Simulation summary

CHCCHC* → 2 CHC* on O-precovered Ru(0001) (3.9 O/nm²), in-plane cell area 1.02 nm² by r2SCAN+rVV10//rev-vdW-DF2 (remark: the same calculation in rev-vdW-DF2 missed its lab check on clean surfaces' barriers; the layer rearranges into a higher form than its reference, and a lower one may exist) -> transition-state energy relative to the adsorbed reactant 1.58 eV, E_TS − E(separately adsorbed products) 1.14 eV, TS energy shift, covered minus clean surface, gas-referenced 1.27 eV
the reaction Al(CH3)* → Al* + CH3* on Mo(111) by r2SCAN+rVV10//rev-vdW-DF2 (remark: the same calculation in rev-vdW-DF2 missed its lab check) -> transition-state energy relative to the adsorbed reactant 0.33 eV